DFT results

Within PBEsol, ordered Mg0.8Zn0.2Se (R3m, #160) (temperature: 300) is found to have a κ_L in the highest-conductivity direction (BTE, PBEsol, 300 K) of 11.44 W m⁻¹ K⁻¹, a κ_l,avg (300 K, isotopically pure, BTE, PBEsol) of 11.07 W m⁻¹ K⁻¹, a relative contribution of four-phonon processes to the scattering of heat-carrying modes at room temperature, from the Boltzmann transport equation with the PBEsol functional of 18.3 %, a MFP above which phonons contribute half of κ_L at room temperature from the Boltzmann transport equation with PBEsol of 61.6 nm, an a-axis lattice thermal conductivity at room temperature (BTE, PBEsol) of 11.44 W m⁻¹ K⁻¹ and a lattice thermal conductivity along the b axis at room temperature from the Boltzmann transport equation with PBEsol of 11.44 W m⁻¹ K⁻¹.
Within HSE06, on the structure from r2SCAN, of the electrons alone, at long wavelengths, Gd2ZnTiO6 (P21/c, #14) is found to have a birefringence magnitude of 0.044 and a RI of 2.151.